Computed values

[transition-state theory on optB88-vdW//r²SCAN+rVV10] model SiOCH: methylated a-SiO₂, 2.8 Si-CH₃ nm⁻², 1.4 OH nm⁻², reaction O-H* + Hf(OiPr)4 → O-Hf(OiPr)3* + iPrOH (Hf(OiPr)4 = tetraisopropoxohafnium), 1.45 nm² cell, gas at 10 Pa (remark: r2SCAN+rVV10 missed its lab check on sticking probabilities; one patch of a glass that a learned potential made; the slab may have a lower form): Arrhenius activation energy referenced to the adsorbed state at 250 °C = 0.02 eV, log10 of the rate constant from the adsorbed state in s⁻¹ at 250 °C = 12.9, log10 of the reverse rate constant in s⁻¹ at 250 °C = 7.7, log10 of the reaction probability at 250 °C = 0.0